Task: estimate the DFT-HSE06 result for Sr2ZnS3 (Pnma).
Answer: calculated smallest direct gap 3.37 eV and calculated SOC-corrected band gap 3.36 eV

Task: estimate the DD-r²SCANH with spin-orbit coupling result for ZnHfN2 (P3m1).
Answer: bandgap difference (lowest direct − fundamental, DD-r2SCANH) 0.32 eV

Q: What does r²SCAN+rVV10 give for anti-Th3P4-type Nd4Sb3?
A: The bulk elastic modulus is 67 GPa.

Q: What does r²SCAN+rVV10 give for Na2TiTeO6 (R3)?
A: The shear modulus is 46 GPa and the elastic modulus is 117 GPa.

Q: What does DFT-HSE06 give for defect chalcopyrite CdIn2Se4?
A: The calculated band gap is 1.85 eV.
In the lab, it shows a band gap of 1.3 eV (β, indirect, absorption edge).

Q: What does DFT-r2SCAN give for AgInS2 (Pna21)?
A: The E_form of the lowest-energy stoichiometric antisite pair is 1.18 eV.

Q: What does DFT-r2SCAN give for the (001) surface plane of Ti3CoN (Cmcm)?
A: The surface formation energy is 2.45 J m-2.

Task: estimate the DFT-r2SCAN result for Ta2CAs (P63/mmc).
Answer: shear modulus 138 GPa and elastic modulus 346 GPa

Task: estimate the r²SCAN+rVV10 result for the (112) surface plane of YZr2N3 (I4/mmm).
Answer: work function Φ 2.04 eV

Q: What does DFT-r2SCAN give for the (10-10) surface plane of La2Ir7 (R-3m)?
A: The surface formation energy is 1.84 J m-2.

Q: What does DFT-HSE06 give for Y2CSe (R-3m)?
A: The net magnetization is 0.00 μB/atom.

Q: What does B3LYP give for Cu8CdZn15Al8S32 (I-4)?
A: The calculated band gap is 3.07 eV.

Q: What does r²SCAN+U give for CrP3O9 (P21/c)?
A: The bulk elastic modulus is 55 GPa.

Q: What does DFT-r2SCAN give for half-Heusler LiMgBi?
A: The density is 5.13 g/cm³, the decomposition energy (negative if stable) is -80 meV atom⁻¹ and the cohesive energy is 2.40 eV atom⁻¹.

Task: estimate the DFT-r2SCAN result for Mn4Fe3In2 (P-1).
Answer: enthalpy of formation 0.09 eV atom⁻¹

Task: estimate the RPBE result for the (210) surface of TiPtSi (Pnma) (slab: large).
Answer: Ead of H using RPBE -0.35 eV, Ead of N using RPBE -1.41 eV and hydrogen adsorption energy minus nitrogen adsorption energy calculated with the RPBE functional 1.062 eV